Calculated properties

Calculations on NbI* + * → Nb* + I* on Si-terminated NbSi$_{2}$(10-12), with * a surface site with harmonic transition-state theory on RPBE//rev-vdW-DF2 (remark: the surface itself rearranges) yield a log10 of the backward rate constant in s⁻¹ (300 °C, per site at unit coverages) of 11.7.

Calculations on *SiH$_{4}$ → *SiH$_{3}$ + *H over Ru(10-11) with harmonic transition-state theory on optB88-vdW//rev-vdW-DF2 (remark: the same calculation in rev-vdW-DF2 missed its lab check on barriers; a stray imaginary mode, so a lower structure may lie near; it probably has a faster way to split; no saddle was found on the path; further bonds break past the saddle) yield a log10 of the backward rate constant in s⁻¹ (300 °C, per site at unit coverages) of 6.3 and a log10 of the reaction probability per collision from the gas (300 °C) of 0.0.

With harmonic transition-state theory on rev-vdW-DF2, we obtain for the surface reaction I2(ads) → 2 I(ads) on Si-terminated PtSi(011) (lattice constants b < a < c) (remark: this method missed its lab check on barriers; no saddle, as the path falls straight to the products; a reactant or product has no intact minimum) a log10 of the backward rate constant in s⁻¹ (300 °C, per site at unit coverages) of 5.6.

With harmonic transition-state theory on optB88-vdW//rev-vdW-DF2, we obtain for the reaction Al(CH3CH(CH2)CH3)3Cl* + Ti(N(CH3)2)2Cl* → Ti(CH3CH(CH2)CH3)(N(CH3)2)2Cl* + Al(CH3CH(CH2)CH3)2Cl* on Al-terminated γ-TiAl(110) (remark: the same calculation in rev-vdW-DF2 missed its lab check on barriers) a log10 of the backward rate constant in s⁻¹ (300 °C, per site at unit coverages) of 1.5.

Calculations on the reaction Zn(C2H5)F* → Zn(C2H5)* + F* on W(110) with harmonic transition-state theory on r2SCAN+rVV10//rev-vdW-DF2 (remark: the same calculation in rev-vdW-DF2 missed its lab check on barriers; no saddle, as the path falls straight to the products) yield a log10 of the backward rate constant in s⁻¹ (300 °C, per site at unit coverages) of 10.4 and a log10 of the reaction probability per collision from the gas (300 °C) of 0.0.

With harmonic transition-state theory on optB88-vdW//rev-vdW-DF2, we obtain for breakdown of Mo(PF$_{3}$)$_{5}$ already adsorbed on molybdenum (110) into Mo(PF$_{3}$)$_{4}$* and PF$_{3}$* (remark: the same calculation in rev-vdW-DF2 missed its lab check on barriers; only an estimate, as no saddle converged; a reactant or product has no intact minimum) a log10 of the backward rate constant in s⁻¹ (300 °C, per site at unit coverages) of 2.5.

With harmonic transition-state theory on RPBE//rev-vdW-DF2, we obtain for the reaction MoCp(NH)* + H* → Mo(NH)* + CpH* on Mo/N-terminated β-Mo2N(001) (remark: the program warned about an electronic state; the saddle is only one stage's, and another may be higher; the barrier may be too low, as DFT didn't follow the whole path; DFT didn't follow the whole path; the saddle is mainly another motion than the bond's breaking) a log10 of the backward rate constant in s⁻¹ (300 °C, per site at unit coverages) of 3.7.

Calculations on the reaction SiHF3* → SiF3* + H* on Rh(111) with harmonic transition-state theory on RPBE//rev-vdW-DF2 (remark: it probably has a faster way to split; no saddle was found on the path) yield a log10 of the backward rate constant in s⁻¹ (300 °C, per site at unit coverages) of 4.4 and a log10 of the reaction probability per collision from the gas (300 °C) of -3.5.